NH3* dissociation to NH2* + H* on NH/Mo(110) with 7.1 NH species/nm², A = 1.12 nm²; harmonic transition-state theory on rev-vdW-DF2 (remark: this method missed its lab check on clean surfaces' barriers; the layer has a lower arrangement that the search missed; counts from the reactant's rearranged layer; the search may have missed a lower arrangement of the layer; any barrier to entering the layer is left out); log₁₀ of the reaction probability per gas-surface collision at 300 °C, without blocking by the layer -1.6
Rh(CH2CHCH2)3* → Rh(CH2CHCH2)2(CH2CHCH)* + H* on Rh(111) already carrying 5.1 × 10¹⁴ O adatoms/cm², A = 1.57 nm²; harmonic transition-state theory on rev-vdW-DF2 (remark: this method missed its lab check on clean surfaces' barriers; any barrier to entering the layer is left out; may be too fast, as any rise to the separated fragments isn't counted); log₁₀ of the reaction probability per gas-surface collision at 300 °C, without blocking by the layer -0.1
the reaction Ir(acac)3* → Ir(CH3C(O)CC(CH3)O)(acac)2* + H* on Ir(111) precovered with 5.0 O per nm², 1.61 nm² cell, acac: acetylacetonate; harmonic transition-state theory on RPBE//rev-vdW-DF2 (remark: any barrier to entering the layer is left out; may be too fast, as any rise to the separated fragments isn't counted); log₁₀ of the reaction probability per gas-surface collision at 300 °C, without blocking by the layer -36.1
reaction AlH3(N(CH3)3)* → AlH2(N(CH3)3)* + H* on Al-terminated θ-CuAl2(001) precovered with 21.9 Cu per nm², A = 1.46 nm²; harmonic transition-state theory on r2SCAN+rVV10//rev-vdW-DF2 (remark: the same calculation in rev-vdW-DF2 missed its lab check on clean surfaces' barriers; the layer has a lower arrangement that the search missed; the barrier may be far too high, as the path may not begin at the reactant's lowest pose; the surface itself rearranges; counts from the reactant's rearranged layer; the top may be too high, as its layer is in a higher form than the reactant's; the layer is metastable; may be too fast, as any rise to the separated fragments isn't counted); log10 of the reactive sticking probability at 300 °C 0.0
SiI3OC(CH3)(CHC(CH3)(O))* → SiI2OC(CH3)(CHC(CH3)(O))* + I* on Co/Si-terminated CoSi(100); harmonic transition-state theory on r2SCAN+rVV10//rev-vdW-DF2 (remark: the same calculation in rev-vdW-DF2 missed its lab check on barriers; the slab's lower magnetic state isn't used); log10 of the reactive sticking probability at 300 °C 0.0
reaction Al(C2H5)3* → Al(C2H5)2* + C2H5* on Al/Ni-terminated NiAl(110) precovered with 1.8 (Cp) per nm², A = 1.64 nm²; harmonic transition-state theory on RPBE//rev-vdW-DF2 (remark: only an estimate, as no saddle converged; may be too fast, as any rise to the separated fragments isn't counted); log₁₀ of the reaction probability per gas-surface collision at 300 °C, without blocking by the layer -12.2
reaction Ru(chd)(CO)3* → Ru(chd)(CO)2* + CO* on Ru(0001) precovered with 10.1 H per nm², 1.59 nm² cell, chd: 1,3-cyclohexadiene; harmonic transition-state theory on optB88-vdW//rev-vdW-DF2 (remark: the same calculation in rev-vdW-DF2 missed its lab check on clean surfaces' barriers; the search may have missed a lower arrangement of the layer; no saddle was found on the path; may be too fast, as any rise to the separated fragments isn't counted); log₁₀ of the reaction probability per gas-surface collision at 300 °C, without blocking by the layer 0.0
elementary step MoCl5* → MoCl4* + Cl* on the Si termination of Mo3Si(110) at 5.2 nm⁻² I precoverage, A = 1.35 nm²; harmonic transition-state theory on r2SCAN+rVV10//rev-vdW-DF2 (remark: the same calculation in rev-vdW-DF2 missed its lab check on clean surfaces' barriers; any barrier to entering the layer is left out; may be too fast, as any rise to the separated fragments isn't counted); log₁₀ of the reaction probability per gas-surface collision at 300 °C, without blocking by the layer 0.0
reaction SiH3Cl* → SiH2Cl* + H* on Si-terminated CoSi2(111) precovered with 5.4 SiCl per nm², A = 1.12 nm²; harmonic transition-state theory on r2SCAN+rVV10//rev-vdW-DF2 (remark: the same calculation in rev-vdW-DF2 missed its lab check on clean surfaces' barriers; any barrier to entering the layer is left out; DFT didn't follow the whole path); log₁₀ of the reaction probability per gas-surface collision at 300 °C, without blocking by the layer -5.2
decomposition of Si2H6* into SiH3SiH2* and H* over Si-terminated C54 TiSi2(111) with CH3CH(CH3)O preadsorbed at 4.4 × 10¹⁴ cm⁻², A = 1.36 nm²; harmonic transition-state theory on rev-vdW-DF2 (remark: this method missed its lab check on clean surfaces' barriers; the layer has a lower arrangement that the search missed; the surface itself rearranges; counts from the reactant's rearranged layer; the top may be too high, as its layer is in a higher form than the reactant's; the search may have missed a lower arrangement of the layer; the barrier may be far too high, as the top wasn't joined to the reactant; no saddle, as the path falls straight to the products; further bonds break past the saddle); log₁₀ of the reaction probability per gas-surface collision at 300 °C, without blocking by the layer -11.8
SiH4* dissociation to SiH3* + H* over Si-precovered, Si-terminated tetragonal MoSi2(112) (16.9 adatoms/nm²), A = 1.24 nm²; harmonic transition-state theory on rev-vdW-DF2 (remark: this method missed its lab check on clean surfaces' barriers; the layer has a lower arrangement that the search missed; the surface itself rearranges; counts from the reactant's rearranged layer); log10 of the reactive sticking probability at 300 °C -2.7